Calculated properties

CdI2-type SnSe2, two-dimensional crystal, 1 layer by LDA -> EA 5.44 eV [lab value: SnSe2 (P-3m1): electron affinity = 5.18 eV (n-type)]
TiWCo6 in P4/mmm, Zr-for-Ti substitution, 1 in 4 by r2SCAN -> density of electronic states g(E) within roughly 0.4 eV on either side of the Fermi level 0.840 states/eV per atom
CoNi3Si8 in Pm-3m, Mn-for-Ni substitution, 1 in 6 by PBE -> lattice constant a 5.403 Å, doped-site bond distance d_avg, averaged over the 8 nearest neighbours 2.317 Å, per-atom volume change ΔV/V0 -0.184 %
Nb3AsP2 in Imm2 by r2SCAN -> lattice constant a 3.373 Å, b-axis length 10.14 Å, c-axis lattice parameter 11.54 Å
B1 LiBr(001), 10.8 Å film by revPBE+D3(BJ) -> theoretical bandgap 5.27 eV [lab value: bulk LiBr (NaCl structure, Fm-3m): band gap = 7.95 eV]
SnSi5C6 in Cm, neutral native C interstitial, 24-atom cell, from the pure elements by PBE -> defect formation enthalpy ΔHf 5.42 eV
ordered CoTa1.5Nb1.5S6 in P321 by PBEsol -> volume per atom 16.0 A^3/atom
ordered Hg0.5Zn0.5Se0.5Te0.5(11-20) in P3m1, 10.8 Å film by HSE03 -> theoretical minimum direct band gap 1.417 eV
Fe5PtNi4 in Pmmm, Co substituting for Ni (next to 8 Fe, 3 Ni and 1 Pt), 25% Co by AM05 -> density of electronic states g(E) within roughly 0.4 eV on either side of the Fermi level 0.926 states/eV per atom, spin polarization P close to the Fermi level -35.34 %, total magnetic moment per cell 16.8 Bohr magnetons, largest atomic spin magnetic moment 2.641 Bohr magnetons
Na3CaYSe4 in P-43m, Ti substituting for Y, 1 in 4 by PBEsol -> total magnetic moment per cell 1 Bohr magnetons, largest atomic spin magnetic moment 0.952 Bohr magnetons
YLu3O3S3 in Pm by r2SCAN (remark: doubtful: it includes the strain energy of another functional's geometry) -> formation energy referenced to the Pm phases of Y4O3S3 and Lu4O3S3 -0.505 meV atom⁻¹
YScO3 in P-1, neutral Y vacancy, 30-atom cell by PBEsol (remark: doubtful: it relaxed to a cell whose proportions differ from the given one's by over 8%) -> total magnetic moment per cell 1 Bohr magnetons, largest atomic spin magnetic moment 0.280 Bohr magnetons